{"compound": "Sn2MnTe4", "space_group": "C2/m", "system": "(110) surface, 11.7 Å film", "method": "PBEsol", "average nearest-neighbor distance ⟨dNN⟩ [Å]": 2.755, "height difference between the highest and lowest nuclei in the film [Å]": 10.77, "smallest interatomic separation [Å]": 2.615}
{"compound": "(100) Ag2La2O5 surface", "space_group": "C2/m", "system": "6.1-Å-thick slab", "method": "AM05", "theoretical electronic band gap [eV]": 0.0}
{"compound": "Ti3Pd5", "space_group": "P4/mmm", "method": "LDA", "density of states within about 0.4 eV of the Fermi energy [states/eV per atom]": 0.752}
{"compound": "SrCaZnAs2", "space_group": "Cmc21", "system": "(010) surface, 8.2 Å film", "method": "PBEsol", "specific surface energy [J/m²]": 0.8}
{"compound": "Zn8S3Se4Te", "space_group": "Pm", "method": "LDA", "theoretical widest DOS gap near the Fermi level EF [eV]": 0.635, "theoretical E_gap (HOMO-LUMO) [eV]": 0.635}
{"compound": "Ir3Sc2Y", "space_group": "P4/mmm", "method": "r2SCAN", "V/N [Å^3/atom]": 18}
{"compound": "RhCa2", "space_group": "Fm-3m", "system": "Pb(Rh), substitution level 1/16", "method": "r²SCAN+SOC", "density of states within about 0.4 eV of the Fermi energy [states/eV per atom]": 0.538}
{"compound": "NiIr7", "space_group": "Fm-3m", "system": "Pt(Ni), substitution level 1/4", "method": "HSE06", "remark": "doubtful: it includes the strain energy of another functional's geometry", "substitution energy E_sub [eV]": 0.8}
{"compound": "Ta2NbWS8", "space_group": "P3m1", "method": "BEEF-vdW", "density of states within about 0.4 eV of the Fermi energy [states/eV per atom]": 0.508}
{"compound": "Ga5InS6", "space_group": "P3m1", "system": "Sn(In), substitution level 1/4", "method": "LDA", "remark": "doubtful: it includes the strain energy of another functional's geometry", "substitution energy E_sub [eV]": 1.4}
{"compound": "(100) NiPdLaSb2 surface", "space_group": "P4/nmm", "system": "9.1-Å-thick slab", "method": "r2SCAN", "average nearest-neighbor distance ⟨dNN⟩ [Å]": 2.660, "height difference between the highest and lowest nuclei in the film [Å]": 7.379, "smallest interatomic separation [Å]": 2.460}
{"compound": "HfGeS", "space_group": "P4/nmm", "system": "Al(Ge), substitution level 1/8", "method": "PBEsol", "substitution energy E_sub [eV]": 0.0}
{"compound": "BaMg3", "space_group": "P63/mmc", "system": "(0001) surface, 5.4 Å film", "method": "PBEsol", "theoretical electronic band gap [eV]": 0.0}
{"compound": "IrZrAs", "space_group": "Imm2", "system": "neutral Zr(As), 24-atom simulation cell, with respect to the elemental phases", "method": "MACE-MPA-0 (machine-learned potential)", "formation energy [eV]": 1.0}
{"compound": "(110) ZnNiY2 surface", "space_group": "Fm-3m", "system": "9.7-Å-thick slab", "method": "LDA", "density of states within about 0.2 eV of the Fermi energy [states/eV per atom]": 0.799}
{"compound": "AlAuNiHf", "space_group": "P-3m1", "system": "neutral V(Hf), 32-atom supercell", "method": "PBEsol", "density of states within about 0.4 eV of the Fermi energy [states/eV per atom]": 0.461}
{"compound": "(010) GaIn2Mg3 surface", "space_group": "Cmmm", "system": "20.4-Å-thick slab", "method": "HSE06", "density of states within about 0.2 eV of the Fermi energy [states/eV per atom]": 0.356}
{"compound": "IrSbTe", "space_group": "P2_13", "system": "Pb(Sb), substitution level 1/8", "method": "WC", "theoretical widest DOS gap near the Fermi level EF [eV]": 0.537, "theoretical E_gap (HOMO-LUMO) [eV]": 0.000}
{"compound": "InAl5N3P3", "space_group": "P3m1", "system": "Ge substituting for P (next to 3 Al and 1 In), 1 in 12", "method": "r2SCAN", "density of states within about 0.4 eV of the Fermi energy [states/eV per atom]": 0.080}
{"compound": "TaGeSb", "space_group": "P4/nmm", "system": "(100) surface, 11.1 Å film", "method": "HISS+SOC", "work function φ [eV]": 4.5}
{"compound": "Sn2Ga3FeSc3", "space_group": "P-62m", "method": "PBEsol", "C33 [GPa]": 156.3, "C44 [GPa]": 68.24, "polycrystalline Poisson's ratio ν (Hill average)": 0.266, "vL (polycrystal) [km s⁻¹]": 4.853, "polycrystalline transverse sound velocity [km s⁻¹]": 2.739, "Debye temperature derived from elastic moduli [K]": 342.1}
{"compound": "Bi4Te4SeS", "space_group": "P2/m", "method": "PET-OMAD-S+D3(BJ) (machine-learned potential)", "ΔEf [eV/atom]": -0.3}
{"compound": "CuBaAs", "space_group": "P2_13", "system": "neutral O(i), 24-atom supercell", "method": "HSE06", "theoretical widest DOS gap near the Fermi level EF [eV]": 0.822, "theoretical E_gap (HOMO-LUMO) [eV]": 0.000}
{"compound": "BaPtTeO6", "space_group": "P312", "system": "(11-20) surface, 10.5 Å film", "method": "optPBE-vdW", "remark": "doubtful: the cells may differ in a second way, such as a distortion that only some of them made, so their differences needn't come from the stated change", "EA [eV]": 4.9}